low quartz (silicon dioxide), nitrogen interstitial, spin magnetic moments of 1 and 0 μB in charge states 0 and -1, respectively; HISS (remark: such values missed their lab check); structural relaxation energy of the q = 0 state from the atomic positions of the q = -1 state 2.67 eV; electron–phonon coupling strength (Huang–Rhys factor) in charge state 0, from the geometry of charge state -1 100; effective mode energy in charge state 0, one-dimensional 0/-1 configuration coordinate 23 meV; structural relaxation energy of the q = -1 state from the atomic positions of the q = 0 state 2.09 eV; electron–phonon coupling strength (Huang–Rhys factor) in charge state -1, from the geometry of charge state 0 56; effective mode energy in charge state -1, one-dimensional 0/-1 configuration coordinate 33 meV
Si (silicon), nickel at a substitutional site, spin magnetic moments of 1 and 0 μB in charge states +1 and 0, respectively; HSE06 hybrid DFT (remark: the spin is unsure; such values missed their lab check); structural relaxation energy of the q = +1 state from the atomic positions of the q = 0 state 0.13 eV; electron–phonon coupling strength (Huang–Rhys factor) in charge state +1, from the geometry of charge state 0 7.4; effective mode energy in charge state +1, one-dimensional +1/0 configuration coordinate 18 meV; structural relaxation energy of the q = 0 state from the atomic positions of the q = +1 state 0.16 eV; electron–phonon coupling strength (Huang–Rhys factor) in charge state 0, from the geometry of charge state +1 8.4; effective mode energy in charge state 0, one-dimensional +1/0 configuration coordinate 19 meV
4H-SiC [P63mc], interstitial Ir, net spin 0 μB at charge +1 and 1 μB at charge 0; DD-r²SCAN (remark: such values missed their lab check); structural relaxation energy of the q = +1 state from the atomic positions of the q = 0 state 0.77 eV; electron–phonon coupling strength (Huang–Rhys factor) in charge state +1, from the geometry of charge state 0 27; effective mode energy in charge state +1, one-dimensional +1/0 configuration coordinate 26 meV; structural relaxation energy of the q = 0 state from the atomic positions of the q = +1 state 0.56 eV; electron–phonon coupling strength (Huang–Rhys factor) in charge state 0, from the geometry of charge state +1 19; effective mode energy in charge state 0, one-dimensional +1/0 configuration coordinate 26 meV
m-hafnia, hydrogen interstitial adjacent to a carbon-for-oxygen substitution, on O bonded to 4 Hf at 2.20 Å on average, magnetization 1 μB per cell at charge -2 and 0 μB per cell at charge -3; r2SCAN meta-GGA (remark: one charge is never the lowest (negative U); the pair isn't bound at some charges; such values missed their lab check); structural relaxation energy of the q = -2 state from the atomic positions of the q = -3 state 0.90 eV; electron–phonon coupling strength (Huang–Rhys factor) in charge state -2, from the geometry of charge state -3 24; effective mode energy in charge state -2, one-dimensional -2/-3 configuration coordinate 30 meV; structural relaxation energy of the q = -3 state from the atomic positions of the q = -2 state 0.93 eV; electron–phonon coupling strength (Huang–Rhys factor) in charge state -3, from the geometry of charge state -2 24; effective mode energy in charge state -3, one-dimensional -2/-3 configuration coordinate 31 meV
β-silicon nitride, antimony-for-nitrogen substitution, N site in a shell of 3 Si, mean radius 1.74 Å, charge states -1 and -2 with net moments of 1 μB and 0 μB respectively, the -2 state being metastable; DD-r²SCAN (remark: it has rearranged away from the named sites; one charge is never the lowest (negative U); such values missed their lab check); structural relaxation energy of the q = -1 state from the atomic positions of the q = -2 state 1.70 eV; electron–phonon coupling strength (Huang–Rhys factor) in charge state -1, from the geometry of charge state -2 30; effective mode energy in charge state -1, one-dimensional -1/-2 configuration coordinate 53 meV; structural relaxation energy of the q = -2 state from the atomic positions of the q = -1 state 1.49 eV; electron–phonon coupling strength (Huang–Rhys factor) in charge state -2, from the geometry of charge state -1 23; effective mode energy in charge state -2, one-dimensional -1/-2 configuration coordinate 61 meV
beta-Ga2O3 [C2/m], interstitial C, net spin 0 μB at charge 0 and 1 μB at charge -1, in a metastable form at charge 0; HISS (remark: a lower electronic state was found; from an extrapolated curve; such values missed their lab check); structural relaxation energy of the q = -1 state from the atomic positions of the q = 0 state 5.21 eV
wurtzite GaN [P63mc], interstitial F, net spin 1 μB at charge 0 and 0 μB at charge -1; DD-r²SCAN (remark: one charge is never the lowest (negative U); from an extrapolated curve; such values missed their lab check); structural relaxation energy of the q = 0 state from the atomic positions of the q = -1 state 1.45 eV; electron–phonon coupling strength (Huang–Rhys factor) in charge state 0, from the geometry of charge state -1 66